Calculations on p-type conduction in eitelite C$_{2}$MgNa$_{2}$O$_{6}$ with HSE06 + spin-orbit coupling (remark: The holes are so heavy that they may hop rather than move in bands, which the calculation assumes) yield a Seebeck coefficient at 300 K (doping 1e+18 per cm³) of 820 μV/K, a Seebeck coefficient at 300 K (doping 1e+19 per cm³) of 621 μV/K, a Seebeck coefficient at 300 K (doping 1e+20 per cm³) of 423 μV/K and a Seebeck coefficient at 300 K (doping 1e+21 per cm³) of 223 μV/K.
With r²SCAN, we obtain for AlCuSTe (I2$_{1}$2$_{1}$2$_{1}$, orthorhombic) a rms displacement at 298 K (Te, a) of 0.093 Å, a rms displacement at 298 K (Te, b) of 0.099 Å, a rms displacement at 298 K (Te, c) of 0.096 Å, a rms displacement at 298 K (S, a) of 0.096 Å, a rms displacement at 298 K (S, b) of 0.097 Å and a rms displacement at 298 K (S, c) of 0.098 Å.